crystal, system, theory, remark, result
interstitial H in amorphous SnO2, -, DD-PBE0, a learned potential made the glass; not checked against measurements, "standard deviation over sites of the lowest single-hop barrier (charge +1, the proton moves to another O) 0.31 eV"
amorphous InGaZnO4, "O atom (bonded to 1 In, 1 Ga and 1 Zn; 3.64 Å from the defect) at an O vacancy holding one H (charge -1; as H on metal; the missing O was bonded to 2 Ga and 1 Zn; nearest metals Ga at 1.4 Å, Zn at 1.9 Å, Ga at 2.3 Å, Ga at 3.0 Å and Zn at 3.4 Å)", HSE06 on r²SCAN geometries, "such values missed their lab check; a learned potential made the glass; it may ionize in a larger cell; metals trap two of the electrons, and in HSE06 such forms are almost never as stable as charge +1", quadrupole coupling C_Q of ¹⁷O 3.74 MHz
am-HfO2 with a surface F concentration of 6.7 at./nm², "F atom (bonded to C, and to Hf of the surface) of intact adsorbed CHF3, surface coverage 0.84 nm⁻²", HSE06 ΔSCF on r²SCAN+rVV10 geometries, "not checked against measurements; one small patch, and a learned potential made the glass; the surface is metastable, as it has a lower form", core-level F 1s binding-energy shift (relative to F bonded to C in gaseous CHF3) -0.28 eV
non-crystalline In-Ga oxide of metal composition In:Ga = 2:1, "In atom (with a share of the trapped electrons; neighbours O at 2.10, 2.15, 2.24 and 2.41 Å; nearest metal In at 2.81 Å; 2.6 Å from the defect) at interstitial H (charge -1; as a hydroxyl; nearest metals Ga at 2.4 Å, In at 2.5 Å, In at 2.6 Å, In at 2.6 Å and In at 2.9 Å)", r²SCAN ΔSCF, "not checked against measurements; a learned potential made the glass; it may ionize in a larger cell; metals trap two of the electrons, and in HSE06 such forms are almost never as stable as charge +1; without the cell's charged background, about 0.2 eV higher per unit of positive charge", core-level In 3d binding-energy shift (relative to its element's mean in the defect-free film) -0.68 eV